Computed values

Crystal & Space group & Method & Shear modulus [GPa] & Young's modulus [GPa] & Poisson ratio & Density [g/cm³] & Hydrostatic bulk modulus [GPa] & Universal anisotropy index & experimental value \\
\hline
CuInHfS3 & P21/m & r2SCAN & 22.7 & 57.6 & 0.27 & 5.70 & 38.2 & 1.5 & - \\
La2PtAuAl6 & P4mm & r2SCAN & 51.1 & 130 & 0.27 & 6.69 & 94.3 & 0.11 & - \\
C24H26Cd2N4O10 & P-1 & r2SCAN+rVV10 & 8.5 & 22.4 & 0.32 & 2.03 & 15.1 & 8.6 & - \\
BaAl2Se4 & Cccm & r2SCAN+rVV10 & 19.5 & 48.9 & 0.26 & 4.21 & 32.5 & 0.38 & BaAl2Se4 (P4/nnc): density 4.18 g/cm³ (directly measured density) \\